Calculated properties

KScCl3 in Pnma | r2SCAN | formation energy per atom: -2.19 eV atom⁻¹
rhombohedral double perovskite MnNiLa2O6 | PBE | formation energy per atom: -2.44 eV atom⁻¹
Fe3(H2PO4)(PO4)(OH)5·H2O in Cm, monoclinic | r²SCAN+rVV10 | formation energy per atom: -1.57 eV atom⁻¹
Ir3GdB2 in P6/mmm, hexagonal | r2SCAN | formation energy per atom: -0.73 eV atom⁻¹
Ba2BeP2 in Pnma | r²SCAN+rVV10 | formation energy per atom: -1.07 eV atom⁻¹
CsBa2Cr2F11 in I4/mmm | PBE | formation energy per atom: -3.21 eV atom⁻¹
ScTmLi2O4 in R-3m, rhombohedral | r2SCAN | formation energy per atom: -3.18 eV atom⁻¹
OsTa in P4/mmm, tetragonal | r2SCAN | formation energy per atom: -0.30 eV atom⁻¹
FeCuK2Cl6 in P4/mnc, tetragonal | r²SCAN+rVV10 | formation energy per atom: -1.55 eV atom⁻¹
CoMnSe3 in Cc | r2SCAN | formation energy per atom: -0.31 eV atom⁻¹
PdRb2C2 in P-3m1, trigonal | r²SCAN+rVV10 | formation energy per atom: -0.02 eV atom⁻¹
RuFeF6 in P-1, triclinic | r²SCAN+rVV10 | formation energy per atom: -2.20 eV atom⁻¹
AgTaCl7 in P-1 | r²SCAN+rVV10 | formation energy per atom: -1.27 eV atom⁻¹
MnSe2O6 in P2_1/c, monoclinic | r²SCAN+U | formation energy per atom: -1.21 eV atom⁻¹
Re3CeC2 in P6/mmm, hexagonal | r2SCAN | formation energy per atom: 0.11 eV atom⁻¹
NaSbF6 in P312 | HSE06 | formation energy per atom: -2.61 eV atom⁻¹; vs observed: NaSbF6 (Fm-3m): formation enthalpy -2.669 eV/atom (298 K)
Ni7Ca3B2 in R-3m, rhombohedral | PBE | formation energy per atom: -0.34 eV atom⁻¹
ZnRh3Ca2P4 in P-4m2, tetragonal | r2SCAN | formation energy per atom: -0.92 eV atom⁻¹
ThBaI6 in Pmma, orthorhombic | r2SCAN | formation energy per atom: -1.62 eV atom⁻¹
Fe4Sr4O11 in Cmmm, orthorhombic | r²SCAN+U | formation energy per atom: -2.29 eV atom⁻¹
Al3FeBa2O8 in P3, trigonal | r²SCAN+U | formation energy per atom: -3.07 eV atom⁻¹
Rb2K3PuCl8 in C2/m | r²SCAN+rVV10 | formation energy per atom: -2.33 eV atom⁻¹
HfReNi2B2 in P6222 | r2SCAN | formation energy per atom: -0.49 eV atom⁻¹
Ba3BiBO3 in P63/mmc | PBE | formation energy per atom: -2.25 eV atom⁻¹